DFT results

crystal & space group & functional & remark & result \\
\hline
Li1 Ni1 Pd2 & P4/mmm, #123 & r2SCAN & the magnetic order is undecided & largest local moment 1.20 Bohr magnetons; magnetisation μ$_{0M}$ 0.32 T; unsigned degree of spin polarisation at E$_F$ 54 % \\
Mo1 O7 W1 Zr1 & C2/m, #12 & r²SCAN+rVV10 & the magnetic order is undecided & largest local moment 0.93 Bohr magnetons; magnetisation μ$_{0M}$ 0.00 T \\